Computed values

When an O atom (neighbours Ga at 1.86 Å (which has 4 O), Zn at 1.99 Å (4 O), In at 2.34 Å (6 O), In at 2.44 Å (5 O); 2.9 Å from the defect) at an O vacancy holding one H (charge -1; as H on metal; the missing O was bonded to 2 In and 1 Zn; nearest metals Zn at 1.8 Å, In at 2.3 Å, In at 2.3 Å, Ga at 3.2 Å and Ga at 3.7 Å) in low-density a-InGaZnO$_4$ model with ρ = 4.75 g·cm⁻³ is calculated with r²SCAN ΔSCF (remark: not checked against measurements; a learned potential made the glass; metals trap two of the electrons, and in HSE06 such forms are almost never as stable as charge +1; without the cell's charged background, about 0.2 eV higher per unit of positive charge), the core-level O 1s binding-energy shift (relative to its element's mean in the defect-free film) is -0.58 eV.